{"compound": "single Zr atom on Se-deficient freestanding monolayer 1T-HfSe2, one Se atom removed from the top surface", "system": "where it lands from above", "method": "r2SCAN+rVV10", "remark": "this method missed its lab check", "h above the central plane of the sheet [Å]": 2.26}